Calculated properties

The (110) surface of cubic ZrRuFeSn (F-43m) (11.1 Å film) was studied in DFT-PBEsol, where its mean density of states in a window of roughly ±0.2 eV centred on EF equals 0.728 states/eV per atom, its spin polarization ratio near the Fermi energy equals -45.58 % and its maximum local spin moment equals 1.760 μ_B.